Calculated properties

Q: What does DFT-PBEsol give for polar orthorhombic (Pca21) ZrO2 with Y on 6.25% of the cation sites, Si on 3.12% of the cation sites and compensating vacancies on 1.56% of the O sites (stress-free, one quasi-random Zr29Y2SiO63 cell, single domain, axis 1 the long one and 3 along the polarization as counted from fluorite) (remark: not checked against measurements)?
A: The C44 is 65 GPa, the C55 is 62 GPa and the C66 is 98 GPa.

Q: What does hybrid DFT (HSE06) give for polar orthorhombic (Pca21) Hf0.75Zr0.25O2 with uncompensated vacancies on 6.25% of the O sites (stress-free, one quasi-random Hf24Zr8O60 cell, single domain, axis 1 the long one and 3 along the polarization as counted from fluorite) (remark: not checked against measurements)?
A: The C44 is 93 GPa, the C55 is 87 GPa and the C66 is 128 GPa.